Computed values

crystal & space group & case & method & remark & result \\
\hline
low quartz (SiO$_{2}$) & - & carbon–tin complex (C$_\text{Si}$–Sn$_\text{Si}$), charge 0, C1 symmetry, local vibrational mode: the highest of 5, in a phonon gap & RPBE at r2SCAN's lattice & its lab check passed, but had no case like this; the structure may be metastable in r2SCAN & harmonic vibrational frequency 971 cm-1 \\
diamond cubic Si & Fd-3m & interstitial C next to interstitial O, charge +1, Cs symmetry, local vibrational mode: the 2nd highest of 4 & RPBE at r2SCAN's lattice & - & harmonic wavenumber for a supercell of 64 lattice sites with single-k-point sampling 779 cm-1 \\